HSE06@PBE run on carbon dioxide (No. 46), substitutional P impurity at the O site (site 2 of 3), P doping level: 12.5% finished: calculated HOMO-LUMO gap = 2.426 eV, net spin magnetic moment per cell = 1 Bohr magnetons, largest local magnetic moment (spin contribution) = 0.356 Bohr magnetons
Stillinger-Weber (force field) run on Zn₂SeS (No. 3) (remark: doubtful: it relaxed to a cell whose proportions differ from the given one's by over 8%) finished: mean atomic volume = 20.1 Å³ per atom
GGA-PBE run on CuPt-ordered AlGaAs₂ finished: mean atomic volume = 23.8 Å³ per atom
GGA-PBE run on HfSiO4 (Cmmm), (010) surface, 9.8 Å film finished: EA = 5.56 eV
GGA-PBEsol run on Li2MgTl (Fm-3m), (110) surface, 4.7 Å film finished: surface energy = 0.59 J/m2
GGA-PBE run on Pb₃ZrTi₂O₉ (No. 99), neutral Pb vacancy (site 3 of 3), 30-site supercell, all Δμ = 0 relative to the elemental phases (remark: doubtful) finished: defect formation energy = 4.80 eV
DFT-LDA run on Nb₂S₅ (No. 59) finished: formation energy = -0.76 eV per atom
HSE06@PBE run on calcium orthostannate (No. 55) finished: calculated bandgap energy = 4.24 eV [experimental value: band gap = 5.05 eV]
GGA-PBEsol run on AlB2-type chromium diboride finished: direction-averaged resistivity scaling figure of merit (ρ_0λ) = 5.645 10⁻¹⁶ Ω m², in-plane ρ_0 × λ (⊥ c) = 6.770 10⁻¹⁶ Ω m², ρλ along the c-axis = 4.237 10⁻¹⁶ Ω m²
GGA-PBE run on rock-salt lead telluride, (110) surface, film thickness 9.1 Å (remark: doubtful: it includes the strain energy of another functional's geometry) finished: surface energy = 0.27 J/m2
r²SCAN+rVV10 run on In₃GaN₃As (No. 6), substitutional Cd impurity at the In site (next to 3 N), Cd doping level: 8.33% (remark: doubtful: the cells may differ in a second way, such as a distortion that only some of them made, so their differences needn't come from the stated change) finished: density of electronic states g(E) within roughly 0.4 eV on either side of the Fermi level = 0.092 states/eV per atom
GGA-PBEsol run on AlZn (No. 51) finished: crystallographic density D_x = 4.959 g/cm3, average distance from each atom to its closest neighbor = 2.746 Å, mean Al–neighbor distance (12 nearest neighbors) = 2.798 Å, mean Zn–neighbor distance (12 nearest neighbors) = 2.796 Å
rVV10 run on nickel phosphorus trisulfide (No. 12), neutral C in an interstitial position, 30 atoms per supercell finished: net spin magnetic moment per cell = 0.000 Bohr magnetons, largest local magnetic moment (spin contribution) = 1.100 Bohr magnetons
HSE06@PBE run on Sn₃ZnO₄ (No. 25), two-dimensional structure, 2L finished: calculated bandgap energy = 1.78 eV
GGA-PBE run on MgZnO₂ (No. 156), (112̄0) surface, film thickness 9.9 Å finished: EA = 3.67 eV
GGA-PBEsol run on HZO (No. 47) finished: crystallographic density D_x = 7.369 g/cm3, average distance from each atom to its closest neighbor = 2.082 Å, unit-cell edge length a = 3.220 Å, b = 6.833 Å, lattice parameter c = 6.835 Å, mean Zr–neighbor distance (6 nearest neighbors) = 2.093 Å